At the HSE06 level, YSc2In3N6 [Imm2] (remark: doubtful: it includes the strain energy of another functional's geometry) shows an energy relative to the P4mm order with 40% unlike pairs of 0.160 meV/atom.